Computed values

Calculations on K$_3$V(O$_2$)$_4$ (I$\bar{4}$2m) with the study of doping limits (r2SCAN, against HSE06's band edges) yield an n-type Fermi-level pinning position below the conduction band edge of 1.37 eV.
With r2SCAN+rVV10, we obtain for Cr$_2$TiO$_8$ (0 0 1) (C2/m) (remark: the crystal distorts in a learned potential) an ionization potential (semilocal DFT) of 8.78 eV and an E$_{vac}$ − E$_{CBM}$ (semilocal DFT) of 6.94 eV.
Calculations on Ba$_3$Si$_6$O$_{12}$N$_2$ (Cm) with r2SCAN yield a magnetic moment of 0.0 μ_B/atom.
Calculations on PmAl$_3$ (20$\bar{2}$1) (P6$_3$/mmc) with r2SCAN yield a WF of 4.0 eV.
Calculations on Hf$_2$PbB$_3$ (P$\bar{6}$m2) with r2SCAN yield a D$_{calc}$ of 11.82 g/cm^3, an energy above the convex hull of competing phases of 60 meV atom⁻¹, an atomization energy per atom of 6.46 eV atom⁻¹ and a Fermi-level density of states of 0.29 per eV per atom.
With r2SCAN, we obtain for ReB2-type WB$_2$ (21$\bar{3}$0) a surface energy of 3.6 J/m^2.
With PBE0, we obtain for LiSrYMg3N4 (Pc) a theoretical minimum direct energy gap of 3.83 eV, a theoretical band gap with SOC of 3.82 eV, a D$_{calc}$ of 3.94 g/cm^3 and an energy above the convex hull of competing phases of 60 meV atom⁻¹.
With r2SCAN+rVV10, we obtain for Hg$_2$SnSiAs$_4$ (I$\bar{4}$) a shear modulus G of 29 GPa and an E-modulus of 75 GPa.
With r2SCAN, we obtain for Zr$_{16}$Au$_{17}$In$_{15}$ (Fmm2) a magnetic moment of 0.0 μ_B/atom.
Calculations on CsLaNb$_2$O$_7$ (Pmc2$_1$) with r2SCAN yield an E$_f$ of -3.1 eV atom⁻¹.
Calculations on CaAgReO$_5$ (P4/nmm) with r2SCAN yield an incompressibility of 70 GPa.
Calculations on KScTe$_2$ (R$\bar{3}$m) with HSE06 yield a theoretical band gap E$_g$ of 1.6 eV.
Calculations on Li$_2$MgHfO$_4$ (P2/c) with r2SCAN yield a shear modulus G of 66 GPa and an E-modulus of 167 GPa.
Calculations on β-TaON (P21/c) with r2SCAN yield a D$_{calc}$ of 10.94 g/cm^3, an energy above the convex hull of competing phases of -55 meV atom⁻¹ and an atomization energy per atom of 7.34 eV atom⁻¹.
With r2SCAN, we obtain for Zr$_2$TiSi (P4$_2$/n) a magnetic moment of 0.0 μ_B/atom.
Calculations on SrLaPt$_6$P$_2$ (P4mm) with r2SCAN yield an atomic volume of 18 Å³/atom.